According to DFT (PBEsol), Mg₂CdZnS₄ in #99 (remark: without LO-TO splitting) has a highest phonon wavenumber at q = 0 (without LO–TO splitting) of 319 cm-1. According to DFT (PBE), an ultrathin sheet of bismuth thiobromide has a CBM depth below vacuum of 4.95 eV. At the DFT (PBE) level, CeCu2Ge2 in I4/mmm (+2.25% biaxial strain in the (001) plane, other dimensions held) shows a calculated band gap E_g of 0.00 eV. As measured, unstrained CeCu2Ge2 (I4/mmm) has a band gap of 0 eV (a metal, no gap). According to revPBE, L21 VNi₂Sn has a total magnetic moment per atom of 0.00 μB per atom. According to GLLB-SC, an ultrathin sheet of MgP₂SnS₆ (+1.6% biaxial strain in its plane) has a m_e* of 0.68 m_0. At the DFT (PBEsol) level, Ti₂MoCN₂ in #156 shows an a of 2.998 Å, a unit cell dimension c of 7.434 Å, a volumetric mass density of 6.648 g/cm^3 and an average nearest-neighbour interatomic distance of 2.102 Å. At the DFT (PBE) level, SrPbZrTiO6 in F-43m (remark: doubtful) shows a m_e* of 0.69 m_0. According to DFT-LDA, CSi₇ in #38 (+2.4% biaxial strain in the (100) plane, other dimensions held) has a density of states within about 0.2 eV of the Fermi energy of 0.077 states/eV per atom, a strain-induced change in total energy of 16.28 meV atom⁻¹ and an average in-plane normal stress (+ tensile, − compressive) of 6.160 GPa. According to GFN1-xTB (tight binding), In₃PAs₂ in #119 (+3% biaxial strain in the (001) plane, other dimensions held) has a min. optical phonon freq. at Γ (imag. as negative) of 38.65 cm-1. According to DFT (PBE), Co8Ge5Si3 in R3 has an E_f of -0.33 eV per atom. At the CHGNet 0.3.0 (machine-learned potential) level, CdZnNbVO7 in P1 shows a mean atomic volume of 14.9 Å³ per atom. According to SevenNet-0 (machine-learned potential), NbRu in #123 (+1% uniaxial strain along [110], other dimensions held) has a strain-induced change in total energy of 1.245 meV atom⁻¹ and an axial stress under uniaxial loading (tensile positive) of 2.429 GPa.